At the ωB97M-V//PBE0-D3(BJ) level, the gas-phase reaction MoOF3 → MoOF2 + F shows a BDE_298 of 447.8 kJ mol⁻¹, a Δ_rG (298 K, 1 bar) of 411 kJ mol⁻¹, a Δ_rG (500 K, 1 bar) of 384 kJ mol⁻¹ and a Δ_rG (700 K, 1 bar) of 357 kJ mol⁻¹. According to CCSD(T)//PBE0-D3(BJ), the gas-phase reaction AsH2(NH2) → AsH2 + NH2 (remark: not checked against measurements) has a BDE_298 of 263.9 kJ mol⁻¹.